Simulation summary

* dissociation of adsorbed AlCl₂I into AlCl₂* and I* on Al-terminated θ-CuAl₂(001): r2SCAN+rVV10//rev-vdW-DF2 (remark: the same calculation in rev-vdW-DF2 missed its lab check) forward barrier Ea,fwd, referenced to the adsorbed reactant 0.32 eV, ETS relative to the gas-phase reactant -1.64 eV
* surface reaction SiBrN(CH₃)₂_ads → N(CH₃)₂_ads + SiBr_ads on Mo₃Si(110), Si termination: rev-vdW-DF2 (remark: this method missed its lab check) forward barrier Ea,fwd, referenced to the adsorbed reactant 0.71 eV
* elementary step CHCCHCHCHC* → CHCCH* + CHCHC* on Si-terminated IrSi(011) (b < a < c setting): optB88-vdW//rev-vdW-DF2 (remark: the same calculation in rev-vdW-DF2 missed its lab check) forward barrier Ea,fwd, referenced to the adsorbed reactant 1.32 eV
* elementary step BHN(C(CH₃)(NCH(CH₃)₂))(CH(CH₃)₂)* → BH* + iPr-AMD* over Cu(111), iPr-amd: N,N'-diisopropylacetamidinate: rev-vdW-DF2 (remark: this method missed its lab check) forward barrier Ea,fwd, referenced to the adsorbed reactant 1.35 eV